| crystal | space group | theory | result |
|---|---|---|---|
| LiGeBO$_4$ | I$\bar{4}$, tetragonal | HSE | calculated least direct gap 7.08 eV |
| LiNi$_4$Sn$_4$Ge | P3m1, trigonal | r²SCAN | net moment 0.00 μB/atom |